Simulation summary

1. GeTeSe (P1, No. 1): r2SCAN+rVV10 electron effective mass m_e* at 2° from a 0.23 m_0, electron effective mass at 10° from [01−1] 0.62 m_0, electron effective mass at 14° from [1−1−1] 1.3 m_0
2. Mg6Rh5Bi (Immm): DFT (r2SCAN) ε″ (interband, 3 eV) 7.9, ε″ (interband, 5 eV) 5.7
3. BiMnIn2S6 (P-1): DFT (r2SCAN) largest sphere-integrated spin magnetisation 3.70 Bohr magnetons
4. Sc3CSbN (P-3m1, No. 164): DFT (r2SCAN) formation enthalpy -1.22 eV per atom
5. Ca2Ir2InAl3 (Cm, No. 8): DFT (r2SCAN) ρ × λ (worst axis) 39.9 ×10⁻¹⁶ Ω m²
6. Rh4Ga21 (Cmce, No. 64): DFT (r2SCAN) calculated energy gap 0.00 eV
7. YBi3V4O16 (C222, No. 21): r2SCAN shifted to the HSE06 gap optical absorption edge at 1 μm⁻¹ (direct transitions only) 3.96 eV, calculated onset energy in excess of the band gap E_g 0.01 eV, optical absorption edge at 10 μm⁻¹ (direct transitions only) 3.99 eV, absorption coefficient at 589 nm from direct transitions 0.00 per μm, limiting efficiency of a 0.5-micrometre-thick solar cell based on the direct absorption spectrum 0.0 %
8. Nd3DyS6 (R-3, No. 148): r2SCAN+rVV10 shortest Dy–S distance 2.68 Å, shortest Nd–S distance 2.79 Å